DFT (r2SCAN) run on (001)-oriented La₂AsSe surface (I4₁/amd, tetragonal), 12.1 Å film finished: γ_surf = 0.63 J m-2